DFT results

Calculations on CdSn2I6 (space group C2/m) with TASK yield a hole eff. mass (directional harmonic avg.) of 0.764 m₀.
Calculations on SbSAt (space group P21/m, No. 11) with DFT-PBEsol (remark: doubtful) yield a hole eff. mass (directional harmonic avg.) of 0.664 m₀.
With TM, we obtain for AgAcOS (space group P4/nmm, No. 129) a hole eff. mass (directional harmonic avg.) of 0.519 m₀.
Calculations on MgSiAs2 (space group Pna21, No. 33) with DFT (r2SCAN) yield a hole eff. mass (directional harmonic avg.) of 0.340 m₀.
With DFT-PBEsol, we obtain for KLaIn2Br6 (space group R3) a hole eff. mass (directional harmonic avg.) of 1.262 m₀, an arithmetic mean of the Voigt and Reuss shear moduli of 2.80 GPa, an isotropic Young's modulus in the Voigt–Reuss–Hill (VRH) scheme of 7.83 GPa, an elastic stiffness c11 of 21.11 GPa, an elastic stiffness c12 of 16.96 GPa and an elastic stiffness c13 of 10.46 GPa.
Calculations on AlLiCs2Cl6 (space group Fm-3m, No. 225) with hybrid DFT (HSE06) (remark: doubtful) yield a hole eff. mass (directional harmonic avg.) of 1.526 m₀.
With PBEsol+D3, we obtain for CuK4RbSb2 (space group R-3m, No. 166) a hole eff. mass (directional harmonic avg.) of 0.818 m₀.
With hybrid DFT (HSE06), we obtain for NaKHOCl (space group Pm, No. 6) (remark: doubtful) a hole eff. mass (directional harmonic avg.) of 2.775 m₀.
With DFT-PBEsol, we obtain for InPS3 (space group Immm, No. 71) a hole eff. mass (directional harmonic avg.) of 0.660 m₀, an arithmetic mean of the Voigt and Reuss shear moduli of 12.79 GPa, an isotropic Young's modulus in the Voigt–Reuss–Hill (VRH) scheme of 31.68 GPa, a ν (Hill average) of 0.238 and a speed of sound (longitudinal, polycrystalline) of 3.238 km/s.
With r2SCAN+D3(BJ), we obtain for Mg2Ca2AsS2Cl (space group Imm2, No. 44) a hole eff. mass (directional harmonic avg.) of 0.579 m₀.
With rSCAN, we obtain for SrZrO2Te (space group P4mm) (remark: doubtful) a hole eff. mass (directional harmonic avg.) of 0.790 m₀.
With DFT (r2SCAN), we obtain for HgCdMgS3 (space group Cm, No. 8) a hole eff. mass (directional harmonic avg.) of 0.427 m₀, an arithmetic mean of the Voigt and Reuss shear moduli of 17.49 GPa, an isotropic Young's modulus in the Voigt–Reuss–Hill (VRH) scheme of 47.81 GPa, a ν (Hill average) of 0.367 and a speed of sound (longitudinal, polycrystalline) of 4.133 km/s.
With DFT (r2SCAN), we obtain for PtAgNaCl6 (space group P312, No. 149) (remark: doubtful) a hole eff. mass (directional harmonic avg.) of 2.279 m₀.
With DFT-PBEsol, we obtain for Rb2LiTeF (space group P4/mmm, No. 123) a hole eff. mass (directional harmonic avg.) of 0.452 m₀, an arithmetic mean of the Voigt and Reuss shear moduli of 10.24 GPa, an isotropic Young's modulus in the Voigt–Reuss–Hill (VRH) scheme of 26.82 GPa, an elastic stiffness c11 of 51.51 GPa and an elastic stiffness c12 of 1.08 GPa.
Calculations on SrSF6 (space group C2/m) with DFT-PBEsol (remark: doubtful) yield a hole eff. mass (directional harmonic avg.) of 1.656 m₀.
With DFT (r2SCAN), we obtain for Al6OsFe2Ti2Hf (space group Cm, No. 8) (remark: doubtful) a hole eff. mass (directional harmonic avg.) of 0.735 m₀.
Calculations on CsIF6 (space group R-3m, No. 166) with DFT (r2SCAN) (remark: doubtful) yield a hole eff. mass (directional harmonic avg.) of 3.358 m₀.
With SOGGA11, we obtain for Ca4NBiTe (space group Cmcm) a hole eff. mass (directional harmonic avg.) of 0.267 m₀.
Calculations on PdYAs (space group F-43m, No. 216) with TPSS (remark: doubtful: the gap is so narrow that the bands may be inverted) yield a hole eff. mass (directional harmonic avg.) of 0.080 m₀.
Calculations on MgGe2O5 (space group Cmcm, No. 63) with DFT (r2SCAN) (remark: doubtful) yield a hole eff. mass (directional harmonic avg.) of 2.156 m₀.
With DFT (r2SCAN), we obtain for NbCa2N3 (space group C2/c, No. 15) a hole eff. mass (directional harmonic avg.) of 0.587 m₀.
With DFT (r2SCAN), we obtain for Sc4HgAs4Se (space group R3m, No. 160) (remark: doubtful) a hole eff. mass (directional harmonic avg.) of 0.657 m₀.
Calculations on Pb2Tl2S3 (space group C2/m, No. 12) with vdW-DF-cx (remark: doubtful: the gap is so narrow that the bands may be inverted) yield a hole eff. mass (directional harmonic avg.) of 0.197 m₀.
With SOGGA11, we obtain for ordered Ba0.5Sr0.5Si4O9 (space group P312, No. 149) a hole eff. mass (directional harmonic avg.) of 2.168 m₀.
Calculations on ZnLi2SiS4 (space group I-42m, No. 121) with WC yield a hole eff. mass (directional harmonic avg.) of 1.151 m₀.
Calculations on Cs2ThCl4IBr (space group Cm) with DFT (r2SCAN) (remark: doubtful) yield a hole eff. mass (directional harmonic avg.) of 5.058 m₀.
With DFT (r2SCAN), we obtain for ZrBa6Se6S2 (space group I4/mmm, No. 139) (remark: doubtful) a hole eff. mass (directional harmonic avg.) of 0.751 m₀.
With DFT-PBEsol, we obtain for InSc2BN4 (space group Pm, No. 6) a hole eff. mass (directional harmonic avg.) of 0.753 m₀.
Calculations on PdPtAgS3 (space group C2/m) with r2SCAN+SOC yield a hole eff. mass (directional harmonic avg.) of 0.661 m₀ and a mixing energy relative to Pd2AgS3 and Pt2AgS3 in the P-3m1 structure of -9.600 meV/atom.
Calculations on SnInAsSe (space group P3m1) with TASK yield a hole eff. mass (directional harmonic avg.) of 0.253 m₀.
With DFT-PBEsol, we obtain for Mg2Cd5Te7 (space group Imm2) a hole eff. mass (directional harmonic avg.) of 0.261 m₀, an arithmetic mean of the Voigt and Reuss shear moduli of 13.27 GPa, an isotropic Young's modulus in the Voigt–Reuss–Hill (VRH) scheme of 35.82 GPa, a ν (Hill average) of 0.349, a speed of sound (longitudinal, polycrystalline) of 3.303 km/s and a speed of sound (shear waves, polycrystal) of 1.589 km/s.
With GAM, we obtain for Rb2ZrCl4Br2 (space group I4/mmm) (remark: doubtful) a hole eff. mass (directional harmonic avg.) of 1.575 m₀.